First-principles data

Formula  System  Theory  Remark  Core-level C 1s binding-energy shift (relative to C bonded to 2 O and C in gaseous tBuCOOH) [eV]  Final-state (screening) part of the C 1s shift (relative to C bonded to 2 O and C in gaseous tBuCOOH) [eV]
dried amorphous SiO2, with strained, exposed Si and 1.4 free OH per nm²  C atom (bonded to 2 O and C) of intact adsorbed tBuCOOH, coverage 0.69 per nm²  r²SCAN ΔSCF on r²SCAN+rVV10 geometries  not checked against measurements; one small patch, and a learned potential made the glass; the surface is metastable, as it has a lower form; at best metastable, as a reacted form is lower; less sure, as electrons probably drifted into a level that the hole pulls down  1.07  -1.32